Simulation summary

compound	space group	case	theory	remark	result
Ag	Fm-3m	free-standing 2.37 nm thick (111) film, 10 atomic layers, 300 K, current along [10-1]	r2SCAN meta-GGA	not checked against measurements	ballistic-limit G/W 27.5 G₀/nm; ballistic conductance per unit cross-sectional area 0.898 ×10¹⁵ S/m²; ballistic conductance per area normalized to the bulk value 0.990; conductivity relative to bulk at the same constant relaxation time 0.954
AlPt	P213	suspended (110)-oriented film, 0.34 nm in thickness,, 6 atomic layers, Al termination top and bottom, bulk-truncated d_12 = 0.65 Å to the mixed Al/Pt layer, 300 K, I ∥ [001]	PBEsol + non-self-consistent spin-orbit coupling on rescaled r2SCAN geometries	not checked against measurements	width-normalized ballistic conductance at ΔE_F = -0.2 eV 3.97 G₀/nm; width-normalized ballistic conductance at ΔE_F = -0.1 eV 4.17 G₀/nm; width-normalized ballistic conductance at ΔE_F = +0.1 eV 4.45 G₀/nm; width-normalized ballistic conductance at ΔE_F = +0.2 eV 4.05 G₀/nm
copper (Cu)	Fm-3m	suspended (110)-oriented film, 0.51 nm in thickness,, 4-layer slab at 300 K, current in the [1-10] direction	r2SCAN meta-GGA	not checked against measurements	width-normalized ballistic conductance at ΔE_F = -0.2 eV 8.41 G₀/nm; width-normalized ballistic conductance at ΔE_F = -0.1 eV 8.70 G₀/nm; width-normalized ballistic conductance at ΔE_F = +0.1 eV 9.15 G₀/nm; width-normalized ballistic conductance at ΔE_F = +0.2 eV 9.39 G₀/nm
platinum silicide (PtSi)	Pnma	suspended (001)-oriented film, 1.19 nm in thickness,, [100] transport at 300 K, 16 atomic layers, two Si-terminated surfaces with an as-cut outer Si–Pt interlayer distance of 0.66 Å	PBEsol + non-self-consistent spin-orbit coupling on rescaled r2SCAN geometries	not checked against measurements	width-normalized ballistic conductance at ΔE_F = -0.2 eV 4.82 G₀/nm; width-normalized ballistic conductance at ΔE_F = -0.1 eV 4.49 G₀/nm; width-normalized ballistic conductance at ΔE_F = +0.1 eV 4.52 G₀/nm; width-normalized ballistic conductance at ΔE_F = +0.2 eV 5.78 G₀/nm
molybdenum (Mo)	Im-3m	suspended (110)-oriented film, 4.01 nm in thickness,, 18-layer slab at 300 K, current in the [001] direction	RPBE on rescaled r2SCAN geometries	not checked against measurements	width-normalized ballistic conductance at ΔE_F = -0.2 eV 61.2 G₀/nm; width-normalized ballistic conductance at ΔE_F = -0.1 eV 62.3 G₀/nm; width-normalized ballistic conductance at ΔE_F = +0.1 eV 67.8 G₀/nm; width-normalized ballistic conductance at ΔE_F = +0.2 eV 73.1 G₀/nm
NbAs	I41md	free-standing 1.18 nm thick (001) film, 8 atomic layers, unlike faces with the top one Nb-terminated, 300 K, current along the more conductive in-plane <100> axis	r2SCAN meta-GGA	not checked against measurements; magnetic here, unlike the bulk, perhaps spuriously	ballistic-limit G/W 4.36 G₀/nm; ballistic conductance per unit cross-sectional area 0.287 ×10¹⁵ S/m²; ballistic conductance per area normalized to the bulk value 5.68; conductivity relative to bulk at the same constant relaxation time 4.55; relative contribution of the majority spin channel to the total ballistic conductance 51 %
dimolybdenum nitride (Mo2N)	I41/amd	suspended (100)-oriented film, 0.43 nm in thickness,, 2-layer slab at 300 K, current in the [010] direction	r2SCAN meta-GGA	not checked against measurements	width-normalized ballistic conductance at ΔE_F = -0.2 eV 5.46 G₀/nm; width-normalized ballistic conductance at ΔE_F = -0.1 eV 6.63 G₀/nm; width-normalized ballistic conductance at ΔE_F = +0.1 eV 6.07 G₀/nm; width-normalized ballistic conductance at ΔE_F = +0.2 eV 4.95 G₀/nm
Al3Sc	Pm-3m	free-standing 1.3 nm thick (110) film, 9 atomic layers, both faces Al-terminated, 300 K, current along [001]	RPBE on rescaled r2SCAN geometries	not checked against measurements	width-normalized ballistic conductance at ΔE_F = -0.2 eV 10.1 G₀/nm; width-normalized ballistic conductance at ΔE_F = -0.1 eV 10.9 G₀/nm; width-normalized ballistic conductance at ΔE_F = +0.1 eV 9.53 G₀/nm; width-normalized ballistic conductance at ΔE_F = +0.2 eV 9.04 G₀/nm
MoP	P-6m2	free-standing 1.12 nm thick (10-10) film, 8 atomic layers, unlike faces with the top one P-terminated, with 9.7 N atoms/nm² adsorbed in an ordered layer on the top face, 300 K, current along [0001]	PBEsol on rescaled r2SCAN geometries	not checked against measurements	width-normalized ballistic conductance at ΔE_F = -0.2 eV 10.6 G₀/nm; width-normalized ballistic conductance at ΔE_F = -0.1 eV 10.5 G₀/nm; width-normalized ballistic conductance at ΔE_F = +0.1 eV 9.12 G₀/nm; width-normalized ballistic conductance at ΔE_F = +0.2 eV 8.96 G₀/nm
TaP	I41md	free-standing 1.09 nm thick (112) film, 10 atomic layers, unlike faces with the top one Ta-terminated, 300 K, current along [1-10]	r2SCAN meta-GGA	not checked against measurements; magnetic here, unlike the bulk, perhaps spuriously; functionals differ widely on its moments	width-normalized ballistic conductance at ΔE_F = -0.2 eV 1.17 G₀/nm; width-normalized ballistic conductance at ΔE_F = -0.1 eV 1.92 G₀/nm; width-normalized ballistic conductance at ΔE_F = +0.1 eV 2.34 G₀/nm; width-normalized ballistic conductance at ΔE_F = +0.2 eV 2.84 G₀/nm
TiAl	P4/mmm	free-standing 0.46 nm thick (111) film, indices of the four-atom cell, 2 atomic layers, 300 K, current along [1-10]	RPBE on rescaled r2SCAN geometries	not checked against measurements; a lower magnetic state may have been missed	ballistic-limit G/W 4.26 G₀/nm; ballistic conductance per unit cross-sectional area 0.706 ×10¹⁵ S/m²; ballistic conductance per area normalized to the bulk value 0.838; conductivity relative to bulk at the same constant relaxation time 0.742; relative contribution of the majority spin channel to the total ballistic conductance 35 %
cobalt monosilicide (CoSi)	P213	suspended (100)-oriented film, 2.41 nm in thickness,, 44-atomic-layer slab, Co/Si termination on both sides, each cleaved 0.87 Å above the next Co/Si layer, in-plane current along the less conductive <100> direction at 300 K	RPBE on rescaled r2SCAN geometries	not checked against measurements; functionals differ widely on its moments	ballistic-limit G/W 4.87 G₀/nm; ballistic conductance per unit cross-sectional area 0.154 ×10¹⁵ S/m²; ballistic conductance per area normalized to the bulk value 2.04; conductivity relative to bulk at the same constant relaxation time 1.70; relative contribution of the majority spin channel to the total ballistic conductance 59 %
cobalt disilicide (CoSi2)	Fm-3m	suspended (111)-oriented film, 3.07 nm in thickness,, 30-atomic-layer slab, both surfaces Si-terminated, unrelaxed spacing of 0.77 Å to the subsurface Co layer, ordered H adlayer (8.2 atoms/nm²) on the top surface, T = 300 K, transport along [1-21]	r2SCAN meta-GGA	not checked against measurements	width-normalized ballistic conductance at ΔE_F = -0.2 eV 29.5 G₀/nm; width-normalized ballistic conductance at ΔE_F = -0.1 eV 28.3 G₀/nm; width-normalized ballistic conductance at ΔE_F = +0.1 eV 27.1 G₀/nm; width-normalized ballistic conductance at ΔE_F = +0.2 eV 25.6 G₀/nm
WC	P-6m2	free-standing 1.26 nm thick (10-10) film, 10 atomic layers, unlike faces with the top one C-terminated, 300 K, current along [0001]	r2SCAN meta-GGA	not checked against measurements; magnetic here, unlike the bulk, perhaps spuriously; functionals differ widely on its moments; another spin state competes	ballistic-limit G/W 9.07 G₀/nm; ballistic conductance per unit cross-sectional area 0.557 ×10¹⁵ S/m²; ballistic conductance per area normalized to the bulk value 2.51; conductivity relative to bulk at the same constant relaxation time 2.05; relative contribution of the majority spin channel to the total ballistic conductance 48 %
niobium disilicide (NbSi2)	P6222	suspended (0001)-oriented film, 0.22 nm in thickness,, thickness 1 ML, temperature 300 K, current direction [11-20]	RPBE on rescaled r2SCAN geometries	not checked against measurements	width-normalized ballistic conductance at ΔE_F = -0.2 eV 4.66 G₀/nm; width-normalized ballistic conductance at ΔE_F = -0.1 eV 5.85 G₀/nm; width-normalized ballistic conductance at ΔE_F = +0.1 eV 4.68 G₀/nm; width-normalized ballistic conductance at ΔE_F = +0.2 eV 3.74 G₀/nm
NiAl	Pm-3m	free-standing 1.73 nm thick (111) film, 21 atomic layers, both faces Al-terminated, 300 K, current along [1-21]	r2SCAN meta-GGA	not checked against measurements	ballistic-limit G/W 15.8 G₀/nm; ballistic conductance per unit cross-sectional area 0.707 ×10¹⁵ S/m²; ballistic conductance per area normalized to the bulk value 0.675; conductivity relative to bulk at the same constant relaxation time 0.592